Calculated properties

According to r2SCAN+rVV10, ZrSSe (space group C2/m) has a hole mass (harmonic mean over directions) of 0.452 m_e.
At the DFT-PBE level, orthorhombic MgZr2O5 (space group No. 63) (remark: doubtful) shows a hole mass (harmonic mean over directions) of 1.368 m_e.